DFT results

rhombohedral In₂CaSrBr₆ (R3) was studied in r2SCAN + spin-orbit coupling, where its valence-band spin splitting Δv equals 6 meV, its spin-orbit-induced spin splitting in the conduction band equals 31 meV and its spin-splitting coefficient α for conduction electrons equals 0.25 eV Å. Within r2SCAN + spin-orbit coupling, triclinic W₄Ba₁₁O₂₃ (P1) is found to have a valence-band spin splitting Δv of 3 meV, a spin-orbit-induced spin splitting in the conduction band of 10 meV and a spin-splitting coefficient α for conduction electrons of 0.11 eV Å. Within r2SCAN + spin-orbit coupling, C10H16BrN3 (Cc) is found to have a valence-band spin splitting Δv of 0.00 meV and a spin-orbit-induced spin splitting in the conduction band of 0.00 meV. hexagonal caesium antimonide (P6₃/mmc) was studied in r2SCAN + spin-orbit coupling, where its valence-band spin splitting Δv equals 0.00 meV, its α (VB spin splitting) equals 0.00 eV Å, its spin-orbit-induced spin splitting in the conduction band equals 0.00 meV and its spin-splitting coefficient α for conduction electrons equals 0.00 eV Å. orthorhombic C₄H₁₆Cl₆N₂Ti (Pnnm) was studied in r2SCAN + spin-orbit coupling, where its valence-band spin splitting Δv equals 0.00 meV, its α (VB spin splitting) equals 0.00 eV Å, its spin-orbit-induced spin splitting in the conduction band equals 0.00 meV and its spin-splitting coefficient α for conduction electrons equals 0.00 eV Å. monoclinic SrCs₂P₂O₇ (C2/c) was studied in r2SCAN + spin-orbit coupling, where its valence-band spin splitting Δv equals 0.00 meV, its α (VB spin splitting) equals 0.00 eV Å, its spin-orbit-induced spin splitting in the conduction band equals 0.00 meV and its spin-splitting coefficient α for conduction electrons equals 0.00 eV Å. monoclinic ThLi₂K₂O₄ (C2/m) was studied in r2SCAN + spin-orbit coupling, where its valence-band spin splitting Δv equals 0.00 meV, its α (VB spin splitting) equals 0.00 eV Å, its spin-orbit-induced spin splitting in the conduction band equals 0.00 meV and its spin-splitting coefficient α for conduction electrons equals 0.00 eV Å. monoclinic calcium metaphosphate (P2₁/c) was studied in r2SCAN + spin-orbit coupling, where its valence-band spin splitting Δv equals 0.00 meV, its α (VB spin splitting) equals 0.00 eV Å, its spin-orbit-induced spin splitting in the conduction band equals 0.00 meV and its spin-splitting coefficient α for conduction electrons equals 0.00 eV Å. TlCd2InF8 (P2/m) was studied in r2SCAN + spin-orbit coupling, where its valence-band spin splitting Δv equals 0.00 meV, its α (VB spin splitting) equals 0.00 eV Å, its spin-orbit-induced spin splitting in the conduction band equals 0.00 meV and its spin-splitting coefficient α for conduction electrons equals 0.00 eV Å. orthorhombic AlKSb₄ (Pnma) was studied in r2SCAN + spin-orbit coupling, where its valence-band spin splitting Δv equals 0.00 meV, its α (VB spin splitting) equals 0.00 eV Å, its spin-orbit-induced spin splitting in the conduction band equals 0.00 meV and its spin-splitting coefficient α for conduction electrons equals 0.00 eV Å. cubic GaAgK₂F₆ (Fm3̄m) was studied in r2SCAN + spin-orbit coupling, where its valence-band spin splitting Δv equals 0.00 meV, its α (VB spin splitting) equals 0.00 eV Å, its spin-orbit-induced spin splitting in the conduction band equals 0.00 meV and its spin-splitting coefficient α for conduction electrons equals 0.00 eV Å. Within r2SCAN + spin-orbit coupling, tetragonal BaCs₂P₄O₁₂ (I4̄) is found to have a valence-band spin splitting Δv of 12 meV and a spin-orbit-induced spin splitting in the conduction band of 0.00 meV. Within r2SCAN + spin-orbit coupling, orthorhombic TiO₇I₂ (Cmc2₁) is found to have a valence-band spin splitting Δv of 0.00 meV, a spin-orbit-induced spin splitting in the conduction band of 0.00 meV and a spin-splitting coefficient α for conduction electrons of 0.06 eV Å. Cs3RbNa2As2 (P3m1) was studied in r2SCAN + spin-orbit coupling, where its valence-band spin splitting Δv equals 49 meV and its spin-orbit-induced spin splitting in the conduction band equals 0.00 meV. Within r2SCAN + spin-orbit coupling, monoclinic ZrYbSi₂O₇ (C2) is found to have a valence-band spin splitting Δv of 4 meV, a spin-orbit-induced spin splitting in the conduction band of 5 meV and a spin-splitting coefficient α for conduction electrons of 0.10 eV Å. monoclinic CsC₃N₃Se₃ (C2/c) was studied in r2SCAN + spin-orbit coupling, where its valence-band spin splitting Δv equals 0.00 meV, its α (VB spin splitting) equals 0.00 eV Å, its spin-orbit-induced spin splitting in the conduction band equals 0.00 meV and its spin-splitting coefficient α for conduction electrons equals 0.00 eV Å.